Computed values

At the PBE0-D3(BJ)/SMD//B3LYP-D4 level, the oxidation of the silicon model compound SiH(SiH3)2–H at the Si–H bond with HO2⁻ in water (extra explicit H2O: 3, etchant: 1 mol/L, reaction type: multistep oxidation) (remark: this method missed its lab check) shows a Gibbs free energy of association of the separated reactants into the reactant complex at 25 °C of 29.9 kJ mol⁻¹, a ΔG‡(TS1) vs. separated reactants (Si–O formation, 25 °C) of 34.8 kJ mol⁻¹, a ΔG(separated reactants → intermediate adduct) at 25 °C of 25.2 kJ mol⁻¹, a ΔG(TS2) vs. separated reactants (O–H formation, Si–H and O–O scission, H transfer, 25 °C) of 69.2 kJ mol⁻¹ and a Gibbs energy ΔG of the post-reactive complex relative to the reactants at infinite separation (25 °C) of -409.0 kJ mol⁻¹.

According to r2SCAN with semicore states, an O atom (bonded to 3 Ga at 1.84 to 1.93 Å) (the lower in coupling of 2 such) in amorphous In-Ga-Zn oxide (In:Ga:Zn = 1:2:1) (defect-free, quenched sample 3) (remark: such values missed their lab check; a learned potential made the glass) has an oxygen-17 quadrupolar coupling C_Q of 4.55 MHz.

At the ωB97X-D3(BJ) level, the gas-phase protolysis Ir(CH2CHCH2)(CO)3 + HCOOH → Ir(HCOO)(CO)3 + CH3CHCH2 shows a new Ir–O bond length in the first product of 2.04 Å, a Mayer's bond order for the new iridium-oxygen bond in the first-listed product of 0.55, a net atomic charge of Ir in the first product by Hirshfeld partitioning of 0.06 e, a length of the new hydrogen–carbon bond in the second reaction product of 1.10 Å and a Mayer bond order of the new H-C bond in the second product of 0.96.

At the scalar-relativistic r2SCAN level, the Nb + Pd system (two neutral atoms in free space) (lowest state found, a positive value means Pd is the positive end of the dipole) shows a μ(R = 2.2 Å) of -2.23 D.

According to transition-state theory on HSE06-D3(BJ)//r2SCAN+rVV10, the reaction RuO4 → RuO3* + O* (with further changes of bonds, opening one of the surface's Si-Si bonds, with one of its O inserted into a bond of the surface) on Si(100)-(2×1), with one H on each dimer atom (1.18 nm² cell, gas at 10 Pa) (remark: r2SCAN+rVV10 missed its lab check on sticking probabilities; a higher saddle may lie on the way; a lower, reacted state exists; a spin crossing wasn't calculated; a structure isn't fully relaxed; an electron probably moves on adsorption; an unconfirmed saddle; other bonds change too; the path was followed in a higher electronic state; with estimated vibrations) has a base-10 logarithm of the per-site net rate in s⁻¹ at 150 °C, assuming no competing reactions of 4.3, a base-10 logarithm of the per-site net rate in s⁻¹ at 250 °C, assuming no competing reactions of 4.3, a base-10 logarithm of the per-site net rate in s⁻¹ at 350 °C, assuming no competing reactions of 4.2 and a base-10 logarithm of the per-site net rate in s⁻¹ at 450 °C, assuming no competing reactions of 4.2.

According to r2SCAN, an isolated 1.76 nm thick (111) slab of Rh (Fm-3m, #225) (thickness 8 ML, temperature 300 K, current direction [1-21]) (remark: not checked against measurements; the relaxation wasn't fully converged; magnetic here, unlike the bulk, perhaps spuriously; its moments are unsure; functionals differ widely on its moments) has a width-normalised ballistic conductance for a chemical potential shift of -0.2 eV of 43.2 G₀/nm, a width-normalised ballistic conductance for a chemical potential shift of -0.1 eV of 40.8 G₀/nm, a width-normalised ballistic conductance for a chemical potential shift of +0.1 eV of 40.2 G₀/nm and a width-normalised ballistic conductance for a chemical potential shift of +0.2 eV of 39.9 G₀/nm.

At the rev-vdW-DF2 level, O2 on the Si/Ti-terminated (0001) surface of Ti5Si3 (remark: the program warned about an electronic state; some starts fell apart, so it may be short-lived) shows a vibrational zero-point energy change accompanying adsorption of 0.05 eV, an adsorbate net charge from Bader charge analysis of -1.30 e, a ΔWF on adsorption, 1.44 nm² per adsorbate of 0.41 eV and a highest adsorbate normal-mode frequency (harmonic approximation) of 815 1/cm.

According to CCSD(T)//ωB97X-D3(BJ), the ionizing collision of an electron with a free CoCl(NH2) molecule producing Co(NH2) + Cl⁺ + 2e (remark: not checked against measurements) has a thermodynamic threshold (T = 0 K) of 17.50 eV.